{"formula": "FeRuSi8", "sg": "Cmmm", "xc": "r²SCAN", "volume [Å³ per atom]": 14.8}
{"formula": "Pb2CdI6", "sg": "P-31m", "xc": "r²SCAN+D3(BJ)", "volume [Å³ per atom]": 41.1}
{"formula": "LiNbRhIn", "sg": "F-43m", "xc": "HSE06", "volume [Å³ per atom]": 15.5}
{"formula": "Al3PAs2", "sg": "Imm2", "case": "(001) plane strained biaxially by +3%", "xc": "GFN1-xTB (tight binding)", "volume [Å³ per atom]": 22.0}
{"formula": "TaVSi2Sb2", "sg": "P4mm", "xc": "AM05", "volume [Å³ per atom]": 16.8}
{"formula": "CsGeSb", "sg": "P3m1", "xc": "LDA", "volume [Å³ per atom]": 33.4}
{"formula": "CsNaI2", "sg": "P4/nmm", "xc": "optB86b-vdW", "volume [Å³ per atom]": 46.2}
{"formula": "FrAuSe", "sg": "Cmcm", "xc": "r²SCAN+D3(BJ)-ATM", "volume [Å³ per atom]": 40.8}
{"formula": "Cd6S3SeTe2", "sg": "P3m1", "xc": "PET-OMAD-S (machine-learned potential)", "volume [Å³ per atom]": 28.2}
{"formula": "La2CoRh2Ni", "sg": "C2/m", "case": "-0.8% uniaxial strain along [010]", "xc": "PBEsol", "volume [Å³ per atom]": 16.8}
{"formula": "In3AsSb2", "sg": "P3m1", "xc": "LDA", "volume [Å³ per atom]": 31.2}
{"formula": "MgNbAl4", "sg": "F-43m", "xc": "TM", "volume [Å³ per atom]": 16.5}
{"formula": "Ag4SiGeS6", "sg": "Cm", "xc": "PBEsol", "remark": "doubtful: it relaxed to a cell whose proportions differ from the given one's by over 8%", "volume [Å³ per atom]": 21.0}
{"formula": "GeSi5N8", "sg": "F-43m", "case": "+0.8% strain applied along the [111] axis", "xc": "GFN1-xTB (tight binding)", "volume [Å³ per atom]": 9.3}
{"formula": "Sc3TiRh2", "sg": "P4mm", "xc": "PBEsol", "volume [Å³ per atom]": 17.8}
{"formula": "Cd3Hg3Se2TeS3", "sg": "Cm", "xc": "PET-OMAD-S (machine-learned potential)", "volume [Å³ per atom]": 27.6}